First-principles data

According to PBEsol, trigonal InAuSe$_{2}$ (No. 156) (remark: doubtful) has a mean Fermi speed of 3.724 10⁵ m/s.

According to PBEsol, hexagonal BiIn$_{2}$ (No. 191) has a mean Fermi speed of 9.844 10⁵ m/s.

According to r2SCAN, 3C-metallic silver has a mean Fermi speed of 14.67 10⁵ m/s.

At the rSCAN level, hexagonal HfC (hafnium(IV) carbide) (No. 194) (remark: doubtful) shows a mean Fermi speed of 4.956 10⁵ m/s.

According to LAK, tetragonal Sn$_{2}$ZnCa (No. 123) (remark: doubtful) has a mean Fermi speed of 7.181 10⁵ m/s.

According to PW91, hexagonal VN (vanadium(III) nitride) (No. 187) (on the lattice of NbN) has a mean Fermi speed of 1.976 10⁵ m/s.

At the PBE level, CsCl-type CuTi shows a mean Fermi speed of 3.061 10⁵ m/s and a largest atomic spin magnetic moment of 0.517 Bohr magnetons.

At the LDA level, cubic In (indium metal) (No. 225) (remark: doubtful) shows a mean Fermi speed of 14.60 10⁵ m/s.

According to r²SCAN+rVV10, orthorhombic PbAl$_{2}$Zr (No. 25) (remark: doubtful) has a mean Fermi speed of 5.043 10⁵ m/s.

According to PBEsol, rock-salt zirconium(III) nitride (remark: doubtful) has a mean Fermi speed of 10.37 10⁵ m/s.

At the LDA level, NbTaP2 (P-6m2) shows a mean Fermi speed of 3.534 10⁵ m/s.

At the LDA level, rhombohedral BiZn$_{2}$Br (No. 160) (remark: doubtful) shows a mean Fermi speed of 4.072 10⁵ m/s.

According to r²SCAN+D4, hexagonal HgTe (mercury(II) telluride) (No. 194) has a mean Fermi speed of 2.597 10⁵ m/s.

According to PBE, SiPb (Pm-3m) (remark: doubtful) has a mean Fermi speed of 12.45 10⁵ m/s.

At the PBE level, CoPdO$_{2}$ delafossite (-3% uniaxial strain along [1-100]) shows a mean Fermi speed of 4.454 10⁵ m/s, an elastic strain energy of 7.473 meV per atom and a tension-positive uniaxial stress of -7.574 GPa.

According to PBE, gamma-elemental iron (remark: not the ground state) has a mean Fermi speed of 3.761 10⁵ m/s, a degree of spin polarisation around E$_{F}$ of 13.28 %, a VRH shear modulus G of 141.0 GPa, a modulus of elasticity (Hill average) of 346.1 GPa, a C44 of 184.3 GPa and a largest atomic spin magnetic moment of 1.003 Bohr magnetons. As measured, it has a Young's modulus of 120 GPa (austenite (fcc), 1185 K, dynamic technique), a C44 of 77 GPa (γ (fcc), single crystal, 1428 K, adiabatic, approximate) and an ordered moment of 0.7 μB (γ (fcc), for Fe, approximate, metastable γ-Fe at low temperature). As measured, Fe (Im-3m) has a shear modulus of 81.6 GPa (293 K, soft).

At the LDA level, trigonal AgInS$_{2}$ (silver indium disulfide) (No. 156) (on the lattice of AgInSe2) (remark: doubtful) shows a mean Fermi speed of 2.311 10⁵ m/s.

According to PBE, orthorhombic ZrTi (No. 59) (remark: doubtful) has a mean Fermi speed of 2.443 10⁵ m/s.

According to PBE+D3(BJ), monoclinic GaAuSSe (No. 8) (+1% biaxial strain in the (001) plane, other dimensions held) has a mean Fermi speed of 2.801 10⁵ m/s, an elastic strain energy of 1.797 meV per atom and an average in-plane stress (tensile positive) of 1.484 GPa.

According to PBEsol, tetragonal Ag$_{3}$Ni (No. 123) (-1.5% uniaxial strain along [110]) has a mean Fermi speed of 5.377 10⁵ m/s, an elastic strain energy of 0.730 meV per atom and a tension-positive uniaxial stress of -1.040 GPa.

At the vdW-DF-cx level, trigonal AuBNBr (No. 156) (on the lattice of AuBNCl) shows a mean Fermi speed of 1.978 10⁵ m/s.

According to PBEsol, cubic LaO (lanthanum monoxide) (No. 225) has a mean Fermi speed of 7.187 10⁵ m/s.

At the PBE+D3(BJ) level, rhombohedral ScCuSbCl (No. 160) shows a mean Fermi speed of 5.077 10⁵ m/s.

According to LDA, hexagonal ZrHfN$_{2}$ (No. 187) (+2.25% biaxial strain in the (10-10) plane) (remark: doubtful) has a mean Fermi speed of 4.717 10⁵ m/s.

At the RPBE level, tetragonal AgNi (No. 123) (on the lattice of NiCu) shows a mean Fermi speed of 3.572 10⁵ m/s and a largest atomic spin magnetic moment of 0.135 Bohr magnetons.

According to PBE, trigonal ZnCoO$_{2}$ (No. 156) (+0.75% biaxial strain in the (0001) plane) (remark: not the ground state) has a mean Fermi speed of 1.030 10⁵ m/s, a largest atomic spin magnetic moment of 2.390 Bohr magnetons, an elastic strain energy of 0.514 meV per atom and an average in-plane stress (tensile positive) of 1.460 GPa.

According to PBEsol, orthorhombic TaPbGe$_{2}$ (No. 25) has a mean Fermi speed of 3.547 10⁵ m/s.

At the BLYP+SOC level, CdIn2 (Fm-3m) (remark: doubtful) shows a mean Fermi speed of 11.36 10⁵ m/s.

At the PBE+D3(BJ) level, trigonal TiS$_{2}$ (titanium disulphide) (No. 164) (+2.25% uniaxial strain along [11-20], other dimensions held) shows a mean Fermi speed of 3.094 10⁵ m/s, an elastic strain energy of 3.575 meV per atom and a tension-positive uniaxial stress of 3.119 GPa.

According to r2SCAN, AgSbTe2 (R-3m) (remark: doubtful) has a mean Fermi speed of 5.997 10⁵ m/s.

According to PBEsol, trigonal Cu$_{2}$In (No. 164) (remark: doubtful) has a mean Fermi speed of 9.965 10⁵ m/s.

At the PBEsol level, EuAu2Sn (Fm-3m) (+2.4% biaxial strain in the (110) plane, other dimensions held) shows a mean Fermi speed of 3.176 10⁵ m/s, a largest atomic spin magnetic moment of 6.629 Bohr magnetons, an elastic strain energy of 12.67 meV per atom and an average in-plane stress (tensile positive) of 3.609 GPa.